Simulation summary

At the MACE-MPA-0+D3(BJ) (machine-learned potential) level, Cl substituting for S (site 2 of 4) in W3MoS8 (P-6m2) (1 in 24) shows a substitution energy of 0.6 eV.
At the r2SCAN+D3(BJ) level, an As substitutional on Se (site 5 of 5) in Pt3SSe5 (Cm) (1 of 15 replaced) shows a substitution energy of 0.2 eV.
According to r²SCAN, a Ta substitutional on Zr in C15 ZrMo2 (Fd-3m) (1 of 8 replaced) has a substitution energy of 0.5 eV.
At the PBEsol level, Si substituting for As in NbAsO5 (P4/nmm) (1 in 4) shows a substitution energy of -3.1 eV.
At the r²SCAN level, a W substitutional on Ta (next to 6 C) in TaMoCN (P3m1) (1 of 8 replaced) shows a substitution energy of 0.5 eV.
According to MACE-MPA-0 (machine-learned potential), a Na substitutional on Eu in EuB6 (Pm-3m) (1 of 4 replaced) has a substitution energy of 2.5 eV.
At the r²SCAN level, a Si substitutional on B in calcite-type AlBO3 (R-3c) (1 of 8 replaced) shows a substitution energy of 3.7 eV.
At the revTPSS level, Bi substituting for Sn (site 2 of 2) in Pb2Sn4Se3Te3 (P2/m) (1 in 8) (remark: doubtful: it includes the strain energy of another functional's geometry) shows a substitution energy of 0.7 eV.
At the PBE+D3(BJ) level, a Bi substitutional on Pb in 2H-PbI2 (P-3m1) (biaxial ε∥ = -0.75% on (0001), doping level 1/9) shows a substitution energy of 1.9 eV.
At the PBE level, a Zr substitutional on Cr in CrH2 (Fm-3m) (1 of 8 replaced) (remark: not the ground state) shows a substitution energy of -1.6 eV.
At the PBEsol level, Ag substituting for Zn (site 2 of 2) in Cd2HgZn2S5 (R3m) (1 in 8) shows a substitution energy of 2.1 eV.
At the LDA level, an As substitutional on Si (next to 1 Co, 3 Si and 3 V) in VCo2Si6 (P-3m1) (1 of 24 replaced) (remark: doubtful: it includes the strain energy of another functional's geometry) shows a substitution energy of 0.3 eV.
According to rev-vdW-DF2, a Bi substitutional on Te (site 2 of 2) in SnSTe (P3m1) (1 of 8 replaced) has a substitution energy of -0.2 eV.
According to r²SCAN, an In substitutional on Hg in ordered Hg0.5Zn0.5Se (R3m) (-1% equibiaxial strain in (0001) ∥ cubic {111}, replacing 1 in every 7) (remark: doubtful: it includes the strain energy of another functional's geometry) has a substitution energy of -0.2 eV.
According to r²SCAN, an Al substitutional on Si (14-fold site) in ordered Zr0.5Ti0.5GeSi (C2) (1 of 12 replaced) has a substitution energy of 0.2 eV.
At the LDA level, Ru substituting for Ga in GaP (P3m1) (1 in 18) (remark: doubtful: it includes the strain energy of another functional's geometry) shows a substitution energy of 1.6 eV.
At the r2SCAN+rVV10+SOC level, In substituting for Sn (site 2 of 2) in SnGeSi3 (R3m) (1 in 6) (remark: doubtful: it includes the strain energy of another functional's geometry) shows a substitution energy of 0.4 eV.
At the PBE level, an O substitutional on N in WC-type NbN (P-6m2) (biaxial ε∥ = +1.5% on (0001), doping level 1/18) shows a substitution energy of -1.1 eV.
According to PBE, Sr substituting for Ca in CaPt5 (P6/mmm) (1 in 6) (remark: doubtful: it includes the strain energy of another functional's geometry) has a substitution energy of 0.0 eV.
At the rSCAN level, As substituting for Si (site 1 of 3) in GeSi7 (R3) (under -1.5% of biaxial strain in the (0001) plane ({111} on the underlying cubic axes), 1 in 28) (remark: doubtful: it includes the strain energy of another functional's geometry) shows a substitution energy of 0.1 eV.
According to LDA, Pb substituting for Ga in GaAlAsBi (R3m) (1 in 7) has a substitution energy of 1.3 eV.
At the MS2 level, a Si substitutional on Ga (site 1 of 2) in defect chalcopyrite ZnGa2S4 (1 of 10 replaced) (remark: doubtful: it includes the strain energy of another functional's geometry) shows a substitution energy of 2.5 eV.
At the SevenNet-l3i5 (machine-learned potential) level, a N substitutional on Ge in ordered Si0.5Ge0.5 (P-6m2) (biaxial ε∥ = +0.8% on (0001), doping level 1/18) shows a substitution energy of 0.7 eV.
According to PBEsol, a Ga substitutional on C in MoCSi (I4mm) (1 of 9 replaced) has a substitution energy of -1.3 eV.